First-principles data

crystal	system	theory	remark	dissociation energy D_0 [eV]
the gas-phase dissociation TaFCl2⁻ → TaFCl⁻ + Cl	-	ωB97M-V//ωB97X-D3(BJ)	not checked against measurements; a ground state's spin is unsure	4.56
Cl atom loss from gas-phase TaCl2(OH)⁻ to give TaCl(OH)⁻	-	ωB97M-V//ωB97X-D3(BJ)	not checked against measurements; a ground state's spin is unsure	4.71
gas-phase dissociation C5F10O⁻ → i-C3F7 + CF3CO⁻	parent molecule: perfluoro(3-methyl-2-butanone)	ωB97M-V//ωB97X-D3(BJ)	not checked against measurements	3.23
the gas-phase dissociation Au(NH3)⁺ → Au⁺ + NH3	-	ωB97M-V//ωB97X-D3(BJ)	not checked against measurements	2.76